Computed values

lithium nickel nitride Li$_5$NiN$_2$ in P-3m1, no. 164, double counting: fixed, bands: r2scan, kelvin: 600 by r²SCAN+DMFT at 600 K with a fixed double counting, paramagnetic → DMFT long-time local moment along one axis in the paramagnetic state, maximum over sites 0.83 μ_B, largest instantaneous local magnetic moment along one axis from DMFT 1.10 μ_B
lithium manganese copper phosphide Li$_3$Mn$_4$CuP$_4$ in Pccm, no. 49 by DFT (r2SCAN) → average volume per atom 15.8 Å3/atom
cobalt fluoride CoF$_4$ in P2$_1$/c, no. 14 by r²SCAN+U (remark: the magnetic order is undecided) → largest site-resolved magnetic moment 2.29 μ_B, magnetisation μ$_{0M}$ 0.00 T, ferromagnetic stabilization energy relative to the lowest competing magnetic order 0.0 meV per magnetic atom
CaLaPtAuAs2 in Pmma by HSE06 with spin-orbit coupling → SOC-included electronic gap at the HSE06 level 0.00 eV
manganese iron fluoride MnFe$_2$F$_8$ in Fmmm, no. 69 by r²SCAN+U → largest site-resolved magnetic moment 4.06 μ_B, magnetisation μ$_{0M}$ 0.00 T, ferromagnetic stabilization energy relative to the lowest competing magnetic order -104 meV per magnetic atom
bismuth hafnium chloride BiHfCl$_7$ in Pmc2$_1$, no. 26, (100) surface by r²SCAN+rVV10 → specific surface energy 0.11 J m⁻²
Sc3Sn4B in Immm by a learned potential, on a structure that the potential relaxed and DFT didn't → MLIP-relaxed volume (no DFT relaxation) 20.60 Å3/atom, MLFF formation energy E$_{form}$ of the MLFF-optimised structure without DFT re-optimisation -0.499 eV per atom, ML-potential decomposition energy (negative if stable, structure relaxed by the potential and not by DFT) 140 meV per atom
lithium gallium sulfide Li$_5$GaS$_4$ in P3$_1$21, no. 152 by r²SCANh → magnetization M 0.00 μB per atom